Calculated properties

r2SCAN run on amorphous InGaZnO4, O atom (bonded to 1 In and 2 Ga; 2.80 Å from the defect) at an O vacancy (charge 0; the missing O was bonded to 2 Ga and 1 Zn; nearest metals Ga at 1.6 Å, Ga at 1.6 Å, Zn at 2.0 Å, Zn at 3.8 Å and In at 3.8 Å) (remark: not checked against measurements; a learned potential made the glass; with the core hole its sign may differ) finished: initial-state oxygen 1s core-electron binding energy minus its mean value in the film without defects = 0.34 eV, O 1s binding energy shift without final-state effects, relative to the same atom in the absence of the defect = 0.03 eV